Computed values

[WC] Ti3CN2 [#71], -1.2% (010) biaxial strain: density of electronic states g(E) within roughly 0.2 eV on either side of the Fermi level = 0.354 states/eV per atom
[PBE] rutile vanadium dioxide [#136]: density of electronic states g(E) within roughly 0.2 eV on either side of the Fermi level = 0.509 states/eV per atom, electron spin polarization in an energy window around E_F = 96.29 %, maximum local spin moment = 0.833 Bohr magnetons
[PBEsol] Sr2TiMnO6 [#123] (remark: not the ground state; doubtful): density of electronic states g(E) within roughly 0.2 eV on either side of the Fermi level = 0.090 states/eV per atom, electron spin polarization in an energy window around E_F = 94.17 %
[PBE+D3(BJ)] HfCl3 [P63/mcm], at 1 GPa (remark: doubtful): density of electronic states g(E) within roughly 0.2 eV on either side of the Fermi level = 0.358 states/eV per atom
[r²SCAN] LuIn2Ga [P4/mmm], +1.6% uniaxial strain along [100], other dimensions held: density of electronic states g(E) within roughly 0.2 eV on either side of the Fermi level = 0.379 states/eV per atom, avg. Fermi velocity v_F = 7.754 10⁵ m/s
[PBE] LiLaPbP2 [#47], ε_biax = -2.25% in the (001) plane, all other strains zero: density of electronic states g(E) within roughly 0.2 eV on either side of the Fermi level = 0.281 states/eV per atom, average in-plane stress (tensile positive) = -3.979 GPa
[r²SCAN+rVV10] NbWN2Cl2 [#8]: density of electronic states g(E) within roughly 0.2 eV on either side of the Fermi level = 0.263 states/eV per atom
[AM05] gupeiite (triiron silicide): density of electronic states g(E) within roughly 0.2 eV on either side of the Fermi level = 0.810 states/eV per atom, avg. Fermi velocity v_F = 2.329 10⁵ m/s, electron spin polarization in an energy window around E_F = -2.88 %, maximum local spin moment = 2.463 Bohr magnetons [experiment: ordered moment = 2.2 μB (DO3, for Fe, Fe [B] site, 8 Fe neighbours)]
[SCAN] LiAuSb [P4/nmm], -2% biaxial strain in the (100) plane: density of electronic states g(E) within roughly 0.2 eV on either side of the Fermi level = 0.476 states/eV per atom
[PBE] AuSbSSe [#38], under 0.5 GPa: density of electronic states g(E) within roughly 0.2 eV on either side of the Fermi level = 0.237 states/eV per atom, avg. Fermi velocity v_F = 8.139 10⁵ m/s
[PBE] Rh6PbGe [#187]: density of electronic states g(E) within roughly 0.2 eV on either side of the Fermi level = 0.860 states/eV per atom
[PBE] ErS [Fm-3m], -1.2% uniaxial strain along [001] (remark: not the ground state): density of electronic states g(E) within roughly 0.2 eV on either side of the Fermi level = 3.576 states/eV per atom, avg. Fermi velocity v_F = 0.612 10⁵ m/s, electron spin polarization in an energy window around E_F = -94.25 %, maximum local spin moment = 2.306 Bohr magnetons, ΔE vs. the undeformed cell = 1.981 meV/atom, axial stress under uniaxial loading (tensile positive) = -2.353 GPa
[PBE] VMoB4 [#47]: density of electronic states g(E) within roughly 0.2 eV on either side of the Fermi level = 0.430 states/eV per atom
[PBEsol] HfNiGe2 [#31], under uniaxial strain of -2.4% in the [001] direction: density of electronic states g(E) within roughly 0.2 eV on either side of the Fermi level = 0.373 states/eV per atom, ΔE vs. the undeformed cell = 6.178 meV/atom, axial stress under uniaxial loading (tensile positive) = -5.019 GPa
[LDA] Li4NiPdAs4 [#12], -0.5% (001) biaxial strain: density of electronic states g(E) within roughly 0.2 eV on either side of the Fermi level = 0.203 states/eV per atom, ΔE vs. the undeformed cell = 0.342 meV/atom, average in-plane stress (tensile positive) = -0.660 GPa
[LDA] Mn2CoSb [F-43m]: density of electronic states g(E) within roughly 0.2 eV on either side of the Fermi level = 0.816 states/eV per atom, avg. Fermi velocity v_F = 1.331 10⁵ m/s, electron spin polarization in an energy window around E_F = 94.98 %, maximum local spin moment = 2.773 Bohr magnetons
[PBE] MnPtTe2 [#51], under uniaxial strain of +1% in the [100] direction: density of electronic states g(E) within roughly 0.2 eV on either side of the Fermi level = 0.686 states/eV per atom, electron spin polarization in an energy window around E_F = -16.44 %, maximum local spin moment = 3.066 Bohr magnetons
[PBE] Zn2Mn2SeTe3 [#156]: density of electronic states g(E) within roughly 0.2 eV on either side of the Fermi level = 0.375 states/eV per atom, electron spin polarization in an energy window around E_F = -5.04 %, maximum local spin moment = 4.200 Bohr magnetons
[PBEsol] SnCdSeTe [R3m], on the lattice of SnGeSeTe: density of electronic states g(E) within roughly 0.2 eV on either side of the Fermi level = 0.150 states/eV per atom
[PW91] TiMo4 [R-3m], at 4 GPa: density of electronic states g(E) within roughly 0.2 eV on either side of the Fermi level = 0.895 states/eV per atom
[PBE] TlGaSb2 [#123] (remark: doubtful: the k-mesh, or the interpolation on it, may be too coarse): density of electronic states g(E) within roughly 0.2 eV on either side of the Fermi level = 0.410 states/eV per atom, avg. Fermi velocity v_F = 7.376 10⁵ m/s
[PBE] BaPbNb2O6 [#99], +2% (001) biaxial strain: density of electronic states g(E) within roughly 0.2 eV on either side of the Fermi level = 0.299 states/eV per atom
[WC] Hf2TiNb2N5 [#71]: density of electronic states g(E) within roughly 0.2 eV on either side of the Fermi level = 0.434 states/eV per atom
[PBEsol] FeCo5 [Cm], +1.8% shear strain between [001] and [010]: density of electronic states g(E) within roughly 0.2 eV on either side of the Fermi level = 0.929 states/eV per atom, electron spin polarization in an energy window around E_F = -52.11 %, maximum local spin moment = 2.395 Bohr magnetons, ΔE vs. the undeformed cell = 0.909 meV/atom, shearing stress = 1.545 GPa
[LDA] TaTi3Si4 [Pmmm], -0.8% uniaxial strain along [100]: density of electronic states g(E) within roughly 0.2 eV on either side of the Fermi level = 0.558 states/eV per atom, ΔE vs. the undeformed cell = 0.391 meV/atom, axial stress under uniaxial loading (tensile positive) = -1.304 GPa
[SCAN] Ca3Zr3Sn2C2 [P-4m2], -1% biaxial strain in the (100) plane: density of electronic states g(E) within roughly 0.2 eV on either side of the Fermi level = 0.473 states/eV per atom
[PBEsol] CoSnO3 [R-3] (remark: not the ground state; doubtful): density of electronic states g(E) within roughly 0.2 eV on either side of the Fermi level = 0.403 states/eV per atom
[PBE] HfTa2Nb2N5 [#107]: density of electronic states g(E) within roughly 0.2 eV on either side of the Fermi level = 0.356 states/eV per atom
[PBEsol] niobium disulphide, 2D sheet: density of electronic states g(E) within roughly 0.2 eV on either side of the Fermi level = 0.853 states/eV per atom, average in-plane Young's modulus of the sheet = 93.63 N/m
[PBE] Ti2HfCN2 [#156], +1% (0001) biaxial strain: density of electronic states g(E) within roughly 0.2 eV on either side of the Fermi level = 0.372 states/eV per atom, ΔE vs. the undeformed cell = 3.204 meV/atom, average in-plane stress (tensile positive) = 5.084 GPa
[WC] MnFeNi6 [#123]: density of electronic states g(E) within roughly 0.2 eV on either side of the Fermi level = 0.724 states/eV per atom, electron spin polarization in an energy window around E_F = -39.72 %, maximum local spin moment = 3.274 Bohr magnetons
[PBE] Sr2TiRuO6 [#123], under 4 GPa: density of electronic states g(E) within roughly 0.2 eV on either side of the Fermi level = 0.338 states/eV per atom